Simulation summary

| Formula | Method | Hirshfeld charge on the less positive Si at the reaction site in the product [e] | Hirshfeld charge on the more positive Si at the reaction site in the product [e] |
|---|---|---|---|
| gas-phase insertion reaction of SiHCl with SiF4 giving SiHClFSiF3 | ωB97X-D3(BJ) | 0.37 | 0.50 |